At the PET-OMat-S (machine-learned potential) level, HfPb$_2$SiO$_8$ [I$\bar{4}$m2] shows a G$_{VRH}$ of 29.61 GPa, a Young's modulus (Voigt–Reuss–Hill average) of 82.78 GPa, an elastic stiffness coefficient c$_{11}$ of 196.6 GPa, an elastic stiffness coefficient c$_{12}$ of 78.20 GPa, an elastic stiffness coefficient c$_{13}$ of 97.23 GPa and an elastic stiffness coefficient c$_{33}$ of 312.2 GPa.